DFT (LDA) gives Ca3PbS4 [P4/mmm] a bulk modulus B_0 of 66 GPa.

DFT-PBEsol gives Zn5S4Se [Imm2] a bulk modulus B_0 of 76 GPa.